Computed values

At the HSE03 level, a 2D sheet of CaMg2I6 [C2/m] (2L) shows a VBM depth below vacuum of 6.93 eV.